First-principles data

compound & space group & functional & mean distance d_avg of the 5 nearest atoms from the Nb site [Å] \\
\hline
Nb2MoO8 & No. 12 & r2SCAN meta-GGA & 1.948 \\
V2Nb2O7 & No. 12 & r2SCAN meta-GGA & 1.956 \\